formula; symmetry; system; functional; remark; result
α-Al2O3; R-3c; In on Al's site, in its lowest form at each charge; HSE06 hybrid DFT; not checked against measurements; "relaxation volume (charge 0) 10.2 Å³; slope of the formation energy with tensile biaxial strain in the (001) plane (charge 0) -288 meV/%; slope of the formation energy with tensile strain under uniaxial stress along [100] (charge 0) -101 meV/%"
m-hafnia; -; Li at an interstitial site next to a Sn-for-Hf substitution, most stable configuration of each charge state; HSE06 hybrid DFT; not checked against measurements; "relaxation volume (charge +1, Fermi level at the valence band top) 3.7 Å³; relaxation volume (charge +1, Fermi level at the conduction band bottom) 3.7 Å³; slope of the formation energy with tensile biaxial strain in the (001) plane (charge +1, Fermi level at the valence band top) 15 meV/%; slope of the formation energy with tensile strain under uniaxial stress along [100] (charge +1, Fermi level at the valence band top) -3 meV/%"
alpha-quartz silica; -; Si monovacancy next to an O monovacancy, most stable configuration of each charge state; DD-r2SCAN; "depends on the cell's size; not checked against measurements"; "relaxation volume (charge -2, Fermi level at the valence band top) -77.0 Å³; relaxation volume (charge -2, Fermi level at the conduction band bottom) -118.4 Å³; slope of the formation energy with tensile biaxial strain in the (001) plane (charge -2, Fermi level at the valence band top) 340 meV/%; slope of the formation energy with tensile strain under uniaxial stress along [100] (charge -2, Fermi level at the valence band top, minimum over orientations) -24 meV/%; slope of the formation energy with tensile strain under uniaxial stress along [100] (charge -2, Fermi level at the valence band top, maximum over orientations) 388 meV/%"
AlAs (aluminum arsenide); -; Al monovacancy next to a Ti-for-Al substitution, in the lowest-energy configuration along its migration path; HSE06 hybrid DFT; not checked against measurements; "relaxation volume (charge -2, Fermi level at the valence band top) -7.2 Å³; relaxation volume (charge -2, Fermi level at the conduction band bottom) -0.3 Å³"
monoclinic ZrO2; P21/c; Ca on Zr's site next to Nb on Zr's site, in its lowest form at each charge; HSE06 hybrid DFT; not checked against measurements; "relaxation volume (charge -2, Fermi level at the valence band top) 5.0 Å³; relaxation volume (charge -2, Fermi level at the conduction band bottom) 6.2 Å³"
HfZrO4; Pc; F on O's site next to La on Hf's site, an ordered alloy, in its lowest form at each charge; HSE06 hybrid DFT; not checked against measurements; "relaxation volume (charge -1, Fermi level at the valence band top) 16.3 Å³; relaxation volume (charge -1, Fermi level at the conduction band bottom) 14.5 Å³"
GaAs (gallium arsenide); -; H at an interstitial site next to a Se-for-As substitution, most stable configuration of each charge state; r2SCAN meta-GGA; the pair may not be bound; "relaxation volume (charge +2, Fermi level at the valence band top) 18.7 Å³; relaxation volume (charge +2, Fermi level at the conduction band bottom) 54.2 Å³; slope of the formation energy with tensile biaxial strain in the (001) plane (charge +2, Fermi level at the valence band top, minimum over orientations) -98 meV/%; slope of the formation energy with tensile biaxial strain in the (001) plane (charge +2, Fermi level at the valence band top, maximum over orientations) -96 meV/%; slope of the formation energy with tensile strain under uniaxial stress along [110] (charge +2, Fermi level at the valence band top, minimum over orientations) -62 meV/%; slope of the formation energy with tensile strain under uniaxial stress along [110] (charge +2, Fermi level at the valence band top, maximum over orientations) -34 meV/%"
4H-silicon carbide; -; P-for-C substitution next to a Mg-for-Si substitution, most stable configuration of each charge state; HSE06 hybrid DFT; not checked against measurements; "relaxation volume (charge 0) 17.5 Å³; slope of the formation energy with tensile biaxial strain in the (001) plane (charge 0) -541 meV/%; slope of the formation energy with tensile strain under uniaxial stress along [100] (charge 0, minimum over orientations) -240 meV/%; slope of the formation energy with tensile strain under uniaxial stress along [100] (charge 0, maximum over orientations) -201 meV/%"